Computed values

formula	symmetry	method	total magnetic moment per atom [μ_B/atom]
Sc5Te3	Pnma	r2SCAN	0.0
Fe2AsS3	Pm	r2SCAN	0.0